Calculated properties

Formula & Space group & Functional & Result \\
\hline
VCoPd$_5$Te$_2$ & I4mm & DFT (r2SCAN) & total magnetic moment per atom 0.0 μB per atom \\
MnRuO$_4$ & I4$_1$md & r2SCAN+U & crystallographic density D$_x$ 6.11 g/cm^3 \\